DFT results

Compound; Space group; Theory; Enthalpy of formation [eV atom⁻¹]
trigonal Ca7BeMn8Te8O48; No. 143; r2SCAN+U; -1.99
hexagonal Zr2Mn3Si; No. 194; DFT (r2SCAN); -0.40
Dy2Hf2O7 pyrochlore; -; r2SCAN+rVV10; -3.92
orthorhombic PbSm2ZrO7; No. 74; DFT (r2SCAN); -3.03
hexagonal Zr3C2Sb; No. 194; DFT (r2SCAN); -0.95
tetragonal Mg5TeSe4; No. 139; DFT (r2SCAN); -1.34
Ir5Si3; Pbam; MS2; -0.41
orthorhombic Ti3O4; No. 65; DFT (r2SCAN); -2.98
triclinic Sr8ZrTi6TeO24; No. 2; r2SCANh; -3.26
orthorhombic Al2PuN3; No. 36; DFT (r2SCAN); -1.47
PbBO3; R-3; DFT (r2SCAN); -1.87
olivine-type Mg2SiSe4; -; r2SCAN+rVV10; -1.08
monoclinic Cs2Zr27Bi18N18; No. 12; DFT (r2SCAN); -1.19
InHf3S6; P-31m; DFT (r2SCAN); -1.60
orthorhombic La2Pd; No. 62; DFT (r2SCAN); -0.56
MgCdGe2N4; Pc; HSE06+D3; -0.41